Computed values

[PBEsol] Sc3Ag2In [P4/mmm]: bulk modulus = 86 GPa
[MACE-MPA-0 (machine-learned potential)] tetragonal Zr2WAu [No. 123]: bulk modulus = 126 GPa
[r2SCAN] tetragonal Ca2Zr2N5 [No. 123], same cell size and shape as Ba2Zr2N5: bulk modulus = 64 GPa
[PET-MAD-S 1.6 (machine-learned potential)] tetragonal RbNaPo [No. 129]: bulk modulus = 15 GPa
[r2SCAN] tetragonal ZrNi4Zn2Ge [No. 123]: bulk modulus = 163 GPa
[r2SCAN] cubic SrCu4Sn [No. 216]: bulk modulus = 87 GPa
[MACE-MPA-0 (machine-learned potential)] orthorhombic Zr3Hf2TiGe2P [No. 40]: bulk modulus = 152 GPa
[MACE-MPA-0 (machine-learned potential)] trigonal Ti2SiWC4 [No. 156]: bulk modulus = 157 GPa
[PET-OMat-S (machine-learned potential)] cubic IrIn4 [No. 229]: bulk modulus = 65 GPa
[MACE-MPA-0 (machine-learned potential)] tetragonal MnRuNi2Al4 [No. 123]: bulk modulus = 160 GPa
[r2SCAN] Mn5C3 [I4/mcm], on the lattice of Mn5B3 (remark: doubtful: a control may not isolate what it is meant to, or may not be quite as described): bulk modulus = 181 GPa
[MACE-MPA-0 (machine-learned potential)] orthorhombic SrCuO2 [No. 65]: bulk modulus = 84 GPa
[r2SCAN] tetragonal Ta2FeCu [No. 123]: bulk modulus = 208 GPa
[PET-OMAD-S (machine-learned potential)] cubic Rb2AgRhCl6 [No. 225]: bulk modulus = 39 GPa
[PET-OMat-S (machine-learned potential)] tetragonal Pt5NiAs [No. 123]: bulk modulus = 198 GPa
[PBEsol] orthorhombic MoCuO4 [No. 65] (remark: doubtful): bulk modulus = 105 GPa; vs experimental value: MoCuO4 (α, P-1): bulk modulus = 67 GPa (second-order Birch-Murnaghan fit, B' fixed at 4, high-pressure powder XRD)